InGaZnO4 (amorphous, low density, 4.75 g/cm³), Zn atom (neighbours O at 1.84, 1.90 and 1.93 Å; H at 1.74 Å; nearest metal Ga at 2.91 Å; 1.74 Å from the defect) at interstitial H (charge 0; as H on metal; nearest metals Zn at 1.7 Å, In at 2.6 Å, In at 2.8 Å, In at 3.0 Å and Ga at 3.2 Å) by LAK on r²SCAN geometries (remark: a learned potential made the glass; the structure isn't a minimum in HSE06; this form is never the stable one in HSE06) => site-projected s spin magnetisation (PAW sphere) -0.014 electrons, on-site p spin magnetisation within the PAW radius 0.019 electrons, n_d↑ − n_d↓ in the atom's PAW sphere 0.082 electrons